DFT results

At the r²SCAN+rVV10 level, the (111) surface plane of CuY$_2$Ge$_3$ in Fmmm, #69 shows a work function of 4.1 eV.

According to r2SCAN meta-GGA, the (021) surface of LaIrIn2 in Pbcm has a work function of 3.5 eV.

At the r2SCAN meta-GGA level, the (010) surface plane of HgLa$_3$O$_2$ in Immm, #71 shows a work function of 2.5 eV.

According to r2SCAN meta-GGA, the (001) surface plane of Sc$_4$CSb$_2$ in I4/mmm, #139 has a work function of 3.0 eV.

According to r2SCAN meta-GGA, the (201) surface plane of Ti$_8$ON$_3$ in Cmmm, #65 has a work function of 3.2 eV.

According to r2SCAN meta-GGA, the (11$\bar{2}$6) surface plane of Ti$_3$N$_2$ in R$\bar{3}$c, #167 has a work function of 3.2 eV.

At the r2SCAN meta-GGA level, the (001) surface plane of Co$_5$Si$_2$B in I4/mcm, #140 shows a work function of 4.4 eV.

At the GGA-PBEsol level, the (100) surface of Na2PdP in Cmcm shows a work function of 2.4 eV.

At the r²SCAN+rVV10 level, the (10$\bar{1}$1) surface plane of BiSc$_2$Se in P6$_3$/mmc, #194 shows a work function of 4.1 eV.

According to r2SCAN meta-GGA, the (211) surface plane of Ni$_4$ZrAs$_2$ in P4$_2$/mnm, #136 has a work function of 4.5 eV.

At the r2SCAN meta-GGA level, the (021) surface plane of HfRh$_2$Si in Cmcm, #63 shows a work function of 4.2 eV.

At the r2SCAN meta-GGA level, the (211) surface plane of Al$_2$Ni in Fm$\bar{3}$m, #225 (non-spin-polarized) shows a work function of 4.2 eV.

According to r2SCAN meta-GGA, the (10$\bar{1}$7) surface plane of SnSc$_2$Te in R$\bar{3}$m, #166 has a work function of 4.3 eV.

At the r2SCAN meta-GGA level, the (100) surface of Pr2Ir3Al9 in Cmcm shows a work function of 3.8 eV.

At the r2SCAN meta-GGA level, the (01$\bar{1}$5) surface plane of Pd$_2$Rh$_7$Pr$_3$ in R$\bar{3}$m, #166 shows a work function of 3.6 eV.

According to r²SCAN+rVV10, the (011) surface plane of Ga$_2$Sc$_5$Sb in Cmcm, #63 has a work function of 3.5 eV.

According to r²SCAN+rVV10, the (201) surface plane of Sn$_3$NaSe$_4$ in Cmmm, #65 has a work function of 4.4 eV.

At the r2SCAN meta-GGA level, the (110) surface of Mg2Co5B4 in Pbam shows a work function of 4.4 eV.

At the r2SCAN meta-GGA level, the (20$\bar{1}$) surface plane of CaSr$_2$Si$_2$N$_2$ in P2$_1$/m, #11 shows a work function of 3.0 eV.

At the r2SCAN meta-GGA level, the (017) surface plane of Al$_4$Mn$_3$ in Immm, #71 shows a work function of 4.5 eV.

According to GGA-PBEsol, the (100) surface plane of NaCl-type BiSc has a work function of 4.2 eV.

At the r2SCAN meta-GGA level, the (01$\bar{1}$3) surface plane of Al$_6$Pd$_5$ in P$\bar{3}$m1, #164 shows a work function of 4.6 eV.

According to r2SCAN meta-GGA, the (221) surface of PaPb3 in Pm-3m has a work function of 3.8 eV.

According to r2SCAN meta-GGA, the (001) surface of Pt2Si in I4/mmm has a work function of 5.1 eV. In experiments on Pt2Si (I4/mmm), the work function is 5.6 eV.

At the GGA-PBEsol level, the (102) surface plane of Y$_4$Sb$_3$Te in Pmmm, #47 shows a work function of 3.7 eV.

At the r2SCAN meta-GGA level, the (010) surface plane of Hf$_3$C$_2$N in Immm, #71 shows a work function of 3.0 eV.

According to r²SCAN+rVV10, the (001) surface plane of Y$_3$Sr$_2$Te$_6$ in C2/m, #12 has a work function of 1.7 eV.

According to GGA-PBEsol, the (11$\bar{2}$0) surface plane of Ga$_3$NiHf$_2$ in R$\bar{3}$m, #166 (non-spin-polarized) has a work function of 4.4 eV.

According to r2SCAN meta-GGA, the (101) surface plane of Al$_3$Pt$_4$La$_2$ in Cmce, #64 has a work function of 3.9 eV.

At the r2SCAN meta-GGA level, the (10$\bar{1}$4) surface plane of Ni$_3$Y in R$\bar{3}$m, #166 shows a work function of 3.2 eV.

At the r2SCAN meta-GGA level, the (021) surface plane of Y$_6$N$_5$ in C2/m, #12 shows a work function of 2.9 eV.

At the r2SCAN meta-GGA level, the (221) surface plane of CsCl-type PdSc shows a work function of 3.4 eV.